Crystal  Case  Functional  Remark  Result
the aqueous cleavage of the Si-C bond of Si(OH)3-CH2SiH3 (a cluster model of SiC or SiCO) by HF  4 further explicit waters, etchant at 1 mol/L, dissociative path  ωB97M-V/SMD//B3LYP-D4  this method missed its lab check  free energy of the pre-reaction complex with respect to the isolated reactants at 25 °C 19.0 kJ mol⁻¹; Gibbs energy of the first transition state relative to the separated reactants (Si-C breaks and 2 H transfers, 25 °C) 160.2 kJ/mol; Gibbs free energy of the intermediate (bond cleaved, nothing in its place) relative to the separated reactants at 25 °C 123.5 kJ mol⁻¹; Gibbs free energy change from the free reactants to the second transition state (formation of the Si–F bond and 2 hydrogen transfers) at 25 °C 143.3 kJ mol⁻¹; relative free energy of the product complex (PC) at 25 °C, with the sum of the isolated reactants set to zero -81.2 kJ mol⁻¹
the aqueous cleavage of the Ti-O bond of Ti(OH)3-OTi(OH)3 (a cluster model of TiO2) by HF2⁻ with NH4⁺  3 further explicit waters, etchant at 1 mol/L, its parts already together, a path on which the metal first binds the new group  ωB97M-V/C-PCM//B3LYP-D4  this method missed its lab check; includes the metal's uptake of water; the metal may hold too few waters; forms with a further bridge, which can be much lower, were left out  free energy of the pre-reaction complex with respect to the isolated reactants at 25 °C 29.8 kJ mol⁻¹; G_rel of the 1st TS (forming Ti–F bond, 25 °C, zero at separated reactants) 34.1 kJ mol⁻¹; relative Gibbs energy of intermediate 1 (bond intact, new group other than H2O on the metal center, 25 °C, separated reactants = 0) -21.0 kJ mol⁻¹; G_rel(TS2) at 25 °C (Ti–F bond making, isolated reactants = 0) -14.0 kJ mol⁻¹; relative Gibbs energy ΔG of INT2 (bond uncleaved, incoming non-water group bound to the metal, 25 °C, separated reactants as zero) -54.6 kJ mol⁻¹; ΔG(separated reactants → Ti-O cleavage TS3) at 25 °C -10.8 kJ mol⁻¹
Si–O bond cleavage in Si(OSiH3)F2-OSiH3 (a cluster model of SiO2) by aqueous F⁻ in the presence of NH4⁺  with 3 extra water molecules treated explicitly, 1 mol L⁻¹ preassembled etchant, via an associative pathway  ωB97M-V/SMD//B3LYP-D4  this method missed its lab check  free energy of the pre-reaction complex with respect to the isolated reactants at 25 °C 15.4 kJ mol⁻¹; G(first intermediate, adduct) − G(separated reactants) at 25 °C -8.2 kJ mol⁻¹; G_rel(TS2) at 25 °C (Si–O bond making, isolated reactants = 0) 16.7 kJ mol⁻¹; G_rel of intermediate 2 (adduct, 25 °C, reference: reactants at infinite separation) 5.0 kJ mol⁻¹; ΔG‡ of TS3 (step with 3 H transfers) with respect to the separated reactants at 25 °C 42.9 kJ mol⁻¹; Int3 adduct free energy vs. free reactants (25 °C) 28.7 kJ mol⁻¹
Ta–O bond cleavage in TaO(OH)2-OTaO(OH)2 (a cluster model of Ta2O5) by H2O2 in aqueous solution with the reagent's O–O bond left intact  with 3 extra explicit water molecules and 1 M etchant, route where the new group first attaches to the metal  PBE0-D3(BJ)/SMD//B3LYP-D4  this method missed its lab check; includes the metal's uptake of water; the metal may hold too few waters; forms with a further bridge, which can be much lower, were left out  free energy of the pre-reaction complex with respect to the isolated reactants at 25 °C -50.5 kJ mol⁻¹; G_rel of the 1st TS (forming Ta–O bond, 25 °C, zero at separated reactants) -27.9 kJ mol⁻¹; relative Gibbs energy of intermediate 1 (bond intact, new group other than H2O on the metal center, 25 °C, separated reactants = 0) -39.1 kJ mol⁻¹; relative Gibbs energy ΔG of INT2 (bond uncleaved, incoming non-water group bound to the metal, 25 °C, separated reactants as zero) -57.7 kJ mol⁻¹; G(TS3) − ΣG(isolated reactants) for Ta–O bond making with H transfer at 25 °C -30.3 kJ mol⁻¹; third-intermediate free energy relative to infinitely separated reactants (non-water ligand added to the metal, bond still intact, T = 25 °C) -87.6 kJ mol⁻¹
aqueous cleavage of the Si-Cl bond of Si(OSiH3)2(OH)-Cl (a cluster model of SiO2 with leftover Cl) by water  associative reaction in pure water with 3 more waters included explicitly  PBE0-D3(BJ)/SMD//B3LYP-D4  this method missed its lab check  free energy of the pre-reaction complex with respect to the isolated reactants at 25 °C 8.6 kJ mol⁻¹; G_rel of the 1st TS (forming Si–O bond, 25 °C, zero at separated reactants) 47.3 kJ mol⁻¹; relative Gibbs energy of the intermediate adduct (25 °C, separated reactants taken as zero) 28.3 kJ mol⁻¹; Gibbs free energy ΔG at 25 °C of the second transition state, involving cleavage of the Si–Cl bond and 2 hydrogen transfers, referenced to infinitely separated reactants 29.2 kJ mol⁻¹; relative free energy of the product complex (PC) at 25 °C, with the sum of the isolated reactants set to zero -28.4 kJ mol⁻¹
aqueous cleavage of the Ge-Si bond of Ge(OSiH3)2(SiH3)-SiH3 (a cluster model of SiGe under its native oxide) by water  direct pathway with no adduct intermediate, in pure water, 3 extra water molecules treated explicitly  r2SCAN-D4/SMD//B3LYP-D4  this method missed its lab check  free energy of the pre-reaction complex with respect to the isolated reactants at 25 °C 18.7 kJ mol⁻¹; TS1 Gibbs energy at 25 °C referenced to the separated reactants (germanium–oxygen bond formation, germanium–silicon bond cleavage and hydrogen transfer) 149.2 kJ mol⁻¹; G_rel of the intermediate after bond scission and attachment of a new group to the center (25 °C, reference: separated reactants) 141.4 kJ mol⁻¹; relative free energy of the product complex (PC) at 25 °C, with the sum of the isolated reactants set to zero -5.1 kJ mol⁻¹
the aqueous cleavage of the Si-N bond of Si(NH2)3-NHSiH3 (a cluster model of silicon nitride) by HF with H3O⁺  3 further explicit waters, etchant at 1 mol/L, its parts already together, associative path  ωB97M-V/SMD//B3LYP-D4  this method missed its lab check  free energy of the pre-reaction complex with respect to the isolated reactants at 25 °C -36.1 kJ mol⁻¹; G_rel of the 1st TS (forming Si–F bond, 25 °C, zero at separated reactants) -27.4 kJ mol⁻¹; G(first intermediate, adduct) − G(separated reactants) at 25 °C -113.7 kJ mol⁻¹; G_rel(TS2) at 25 °C (Si–O bond making, isolated reactants = 0) -83.0 kJ mol⁻¹; G_rel of intermediate 2 (adduct, 25 °C, reference: reactants at infinite separation) -90.7 kJ mol⁻¹; ΔG‡ of TS3 (step with 2 H transfers) with respect to the separated reactants at 25 °C -83.5 kJ mol⁻¹
Si–N bond-breaking reaction between OH⁻ and Si(NH2)2-NH in the Si3N4 model ring Si(NH2)2NH(SiH2NH)2 under aqueous conditions  extra explicit waters: 3, etchant: 1 M, mechanism: associative  PBE0-D3(BJ)/SMD//B3LYP-D4  this method missed its lab check  free energy of the pre-reaction complex with respect to the isolated reactants at 25 °C 28.1 kJ mol⁻¹; G_rel of the 1st TS (forming Si–O bond, 25 °C, zero at separated reactants) 64.6 kJ mol⁻¹; G(first intermediate, adduct) − G(separated reactants) at 25 °C 37.9 kJ mol⁻¹; free energy of the hydrogen-transfer transition state TS2 with respect to the isolated reactants at 25 °C 47.5 kJ mol⁻¹; G_rel of intermediate 2 (adduct, 25 °C, reference: reactants at infinite separation) 22.2 kJ mol⁻¹; Int3 adduct free energy vs. free reactants (25 °C) 64.0 kJ mol⁻¹
HF2⁻-mediated Si–O bond breaking with NH4⁺ participation in the SiO2 model compound Si(OSiH3)3-OH in water  with 3 extra water molecules treated explicitly, 1 mol L⁻¹ preassembled etchant, via an associative pathway  ωB97M-V/C-PCM//B3LYP-D4  this method missed its lab check  free energy of the pre-reaction complex with respect to the isolated reactants at 25 °C 28.4 kJ mol⁻¹; G_rel of the 1st TS (forming Si–F bond, 25 °C, zero at separated reactants) 59.2 kJ mol⁻¹; G(first intermediate, adduct) − G(separated reactants) at 25 °C 38.6 kJ mol⁻¹; free energy of the hydrogen-transfer transition state TS2 with respect to the isolated reactants at 25 °C 45.4 kJ mol⁻¹; G_rel of intermediate 2 (adduct, 25 °C, reference: reactants at infinite separation) 35.1 kJ mol⁻¹; ΔG(separated reactants → Si-O cleavage TS3) at 25 °C 47.1 kJ mol⁻¹
the aqueous cleavage of the Si-H bond of Si(OH)3-H by HF  3 further explicit waters, etchant at 1 mol/L, associative path  PBE0-D3(BJ)/SMD//B3LYP-D4  this method missed its lab check  free energy of the pre-reaction complex with respect to the isolated reactants at 25 °C 10.6 kJ mol⁻¹; ΔG‡(TS1) relative to separated reactants (Si–F formation + 2 H transfers, 25 °C) 48.9 kJ mol⁻¹; relative Gibbs energy of the intermediate adduct (25 °C, separated reactants taken as zero) 47.8 kJ mol⁻¹; G(TS2) − G(separated reactants) for the Si–H bond-breaking and H-transfer step at 25 °C 65.7 kJ mol⁻¹; relative free energy of the product complex (PC) at 25 °C, with the sum of the isolated reactants set to zero -83.4 kJ mol⁻¹
the aqueous cleavage of the Si-O bond of SiF3-OB(OH)3⁻ (a cluster model of borosilicate glass) by F⁻  3 further explicit waters, etchant at 1 mol/L, associative path  ωB97M-V/SMD//B3LYP-D4  this method missed its lab check; continuum solvation is poor at so high a charge  free energy of the pre-reaction complex with respect to the isolated reactants at 25 °C 37.7 kJ mol⁻¹; G_rel of the 1st TS (forming Si–F bond, 25 °C, zero at separated reactants) 42.5 kJ mol⁻¹; G(first intermediate, adduct) − G(separated reactants) at 25 °C -2.5 kJ mol⁻¹; G_rel(TS2) at 25 °C (Si–O bond making, isolated reactants = 0) 28.1 kJ mol⁻¹; G_rel of intermediate 2 (adduct, 25 °C, reference: reactants at infinite separation) 11.4 kJ mol⁻¹; ΔG‡ of TS3 (step with 2 H transfers) with respect to the separated reactants at 25 °C 47.0 kJ mol⁻¹
wet-chemical oxidation by aqueous HO2⁻ of the Ge-H bond in Ge(GeH3)3-H (cluster model for germanium)  one-step oxidation pathway at c_etchant = 1 M, model with 3 additional explicit H₂O  LC-ωPBE-D3(BJ)/SMD//B3LYP-D4  this method missed its lab check  free energy of the pre-reaction complex with respect to the isolated reactants at 25 °C 13.6 kJ mol⁻¹; Gibbs energy of activation Δ‡G at 25 °C referenced to the separated reactants (Ge–O and H–O bond making, Ge–H and O–O bond breaking) 151.0 kJ mol⁻¹; relative free energy of the product complex (PC) at 25 °C, with the sum of the isolated reactants set to zero -332.4 kJ mol⁻¹